Calculated properties

Q: What does r2SCAN + T-matrix and Boltzmann transport give for the point defect Ti_Si in 4H-carborundum (4H structure, quasi-cubic Si site, q = 0, isotropic average) (remark: this method missed its lab check)?
A: The lattice thermal conductivity at 300 K (1e17 defects/cm³) is 428 W/(m K), the lattice thermal conductivity at 300 K (1e18 defects/cm³) is 421 W/(m K), the lattice thermal conductivity at 300 K (1e19 defects/cm³) is 373 W/(m K), the lattice thermal conductivity at 300 K (1e20 defects/cm³) is 239 W/(m K) and the lattice thermal conductivity at 300 K (1e21 defects/cm³) is 109 W/(m K).

Task: estimate the optB88-vdW//rev-vdW-DF2 result for the reaction C2H2* → CHC* + H* on Si-terminated MnP-type RhSi(011) (axes b < a < c) (remark: the same calculation in rev-vdW-DF2 missed its lab check).
Answer: activation barrier from the adsorbed reactant 1.38 eV and energy of the transition state relative to the gas-phase reactant -0.75 eV

Q: What does transition-state theory on r2SCAN-D4//PBE0-D3(BJ) give for the gas-phase reaction Hf(OMe)4 + NH3 → Hf(NH2)(OMe)3 + MeOH (remark: not checked against measurements; the saddle lies below the separated products; the barrier from the reactants' complex may be much higher)?
A: The log10 of the rate per molecule in s⁻¹ under 100 Pa of the co-reactant (200 °C) is -0.5, the log10 of the rate per molecule in s⁻¹ under 100 Pa of the co-reactant (300 °C) is 0.2 and the log10 of the rate per molecule in s⁻¹ under 100 Pa of the co-reactant (400 °C) is 0.7.

Q: What does harmonic transition-state theory on optB88-vdW//rev-vdW-DF2 give for the dissociation of adsorbed MoBr4 into adsorbed MoBr3 and Br on N-precovered Mo(110) (8.0 N atoms per nm²) (slab area 1.12 × 10⁻¹⁴ cm² per cell) (remark: the same calculation in rev-vdW-DF2 missed its lab check on clean surfaces' barriers; the layer rearranges into a higher form than its reference, and a lower one may exist; an adsorbed state may be short-lived; it may split as it lands; the saddle has no imaginary mode on a rigid slab)?
A: The log10 of the forward rate constant in s⁻¹ (200 °C) is 7.9, the log10 of the forward rate constant in s⁻¹ (300 °C) is 8.8 and the log10 of the forward rate constant in s⁻¹ (400 °C) is 9.4.